Calculated properties

| Compound | Case | Theory | Remark | +3/+1 CTL referenced to the 4H-SiC VBM [eV] | +2/+1 CTL referenced to the 4H-SiC VBM [eV] |
|---|---|---|---|---|---|
| C vacancy with added 3 H near the interface of SiO2 on the polar faces of 4H-SiC | 3.8 Å from the SiO2/4H-SiC(0001) Si-face interface (interface 1), on the 4H-SiC side | HSE06 hybrid DFT | one site in one model; one charge is only metastable; this method missed its lab check | -0.10 | -1.25 |